{"formula": "marcasite-type RuAs₂", "sg": "Pnnm, no. 58", "xc": "HSE06", "theoretical direct band gap [eV]": 1.55}